First-principles data

r2SCAN+rVV10 predicts that perovskite SrTiO$_3$:Pb (2 Pb_Sr per 8 f.u.) (one SQS, stress-free, space group Pm) (remark: not checked against measurements) has an ECN of Sr of 11.6, a maximum deviation of strontium from its ideal crystallographic position of 0.11 Å, an average Ti–ligand bond length of 1.945 Å, a d$_{min}$ of Ti bonds of 1.861 Å, an ECN of Ti of 5.8 and a maximum deviation of titanium from its ideal crystallographic position of 0.13 Å.

r2SCAN+rVV10 predicts that antipolar orthorhombic (Pbca) ZrO2 with Sr on 6.25% of the cation sites and W on 6.25% of the cation sites (stress-free, one quasi-random Zr28Sr2W2O64 cell) has an effective coordination number (ECN) of Sr of 6.9, a mean bond distance of Sr to its bonded neighbours of 2.399 Å, an effective coordination number (ECN) of Zr of 6.7, a mean bond distance of Zr to its bonded neighbours of 2.147 Å, an effective coordination number (ECN) of W of 6.6 and a mean bond distance of W to its bonded neighbours of 1.982 Å.